{"compound": "MgSc2GeN4", "space_group": "I-42m", "system": "-1.5% uniaxial strain along [100], other dimensions held", "method": "DFT (PBEsol)", "energy relative to the unstrained cell [meV/atom]": 1.858, "uniaxial stress, positive in tension [GPa]": -2.808}
{"compound": "HT-TiPtGe", "space_group": "Pnma", "system": "+3% shear strain between [001] and [100]", "method": "r2SCAN meta-GGA", "energy relative to the unstrained cell [meV/atom]": 3.902, "shear stress [GPa]": 2.666}
{"compound": "NiAuSn8", "space_group": "C222", "system": "-3% biaxial strain in the (001) plane", "method": "DFT (PBEsol)", "remark": "doubtful", "energy relative to the unstrained cell [meV/atom]": 21.23}
{"compound": "Mg2Sc2O5", "space_group": "P63/mmc", "system": "-1.5% uniaxial strain along [1-100]", "method": "r2SCAN meta-GGA", "energy relative to the unstrained cell [meV/atom]": 1.389, "uniaxial stress, positive in tension [GPa]": -2.229}